DFT results

1. Ti at the Σ13 (510) symmetric tilt grain boundary about [001] in fcc Cu, substituting for Cu 1.9 Å from the boundary plane, one solute atom per 0.98 nm²: r2SCAN (remark: this method missed its lab check) E_seg vs. substitutional solute in bulk Cu (E_seg < 0: segregation favored) -0.18 eV